Calculated properties

ordered W$_{0.5}$Mo$_{0.5}$Te$_{2}$ in No. 51, 2D form, 2 layers | HSE06@PBE | E$_{vac}$ − E$_{VBM}$: 4.83 eV
MnZnTe$_{2}$ in No. 164 | GGA-PBE | lowest ω$_{opt}$(Γ) (< 0 if imaginary): 64.15 cm⁻¹
Co2Cu in P2/m, (001) surface, 18.2 Å film | r²SCAN (remark: doubtful: it includes the strain energy of another functional's geometry) | surface energy γ: 1.78 J m⁻²
In2GaAlP4 in P3m1, (11-20) surface, 8.1 Å film | GGA-PBE | E$_{vac}$ − E$_{VBM}$: 5.54 eV
Sc$_{3}$InAlN$_{5}$ in No. 107 | GGA-PBEsol | cell volume per atom: 11.0 Å^3/atom
NiSb2 in Pnnm, neutral Sb vacancy, 24-atom cell | r²SCAN | avg. 1NN radial relaxation around the defect (+ outward, − inward): 0.077 Å | maximum atomic displacement in the host lattice: 0.187 Å
ordered Ga$_{0.75}$Al$_{0.25}$As in No. 38, neutral As self-interstitial, 32-atom cell | GGA-PBEsol | maximum atomic displacement in the host lattice: 1.350 Å
TiC, (001) surface slab, about 11 Å thick, with V for the outermost Ti | vdW-DF2 | work function: 4.31 eV
ordered CdSe$_{0.5}$Te$_{0.5}$ in No. 115, P-on-Te substitution, under -2.4% of biaxial strain in the (001) plane, 1 in 8 | GGA-PBEsol | a-axis lattice constant: 4.351 Å | unit-cell parameter c: 6.388 Å | average distance from the impurity site to the 4 nearest atoms: 2.486 Å | relative change in volume per atom: -1.384 %
CuO(101) slab in No. 131, 7.7 Å film | MACE-MPA-0 (machine-learned potential) | surface energy γ: 0.53 J m⁻²
Hf3ZrN4 in P4/mmm, neutral N vacancy (next to 5 Hf and 1 Zr), 32-atom cell, from the pure elements | GGA-PBE | ΔE$_{f}$: 3.15 eV
ScInAl$_{2}$O$_{6}$ in No. 146 | SevenNet-0+D3(BJ) (machine-learned potential) | formation energy from the elements: -2.85 eV per atom
cubic BaTiO$_{3}$ in No. 221 | GGA-PBEsol | formation energy from the elements: -3.22 eV per atom [measured: BaTiO3 (P4mm): formation enthalpy = -1659.8 kJ/mol (298 K)]
Ge3Si3N8 in P-6, neutral Si-on-Ge antisite, 28-atom cell | HSE | calculated maximum gap around the Fermi energy: 4.744 eV | calculated HOMO-LUMO energy gap ΔE$_{HL}$: 4.744 eV
MgScGaO4 in R3m | SevenNet-0 (machine-learned potential) (remark: without LO-TO splitting) | highest optical phonon frequency at Γ: 642 cm⁻¹
ordered PdGe$_{0.5}$Si$_{0.5}$(110) slab in No. 123, 6.5 Å film | GGA-PBE | surface energy γ: 0.63 J m⁻²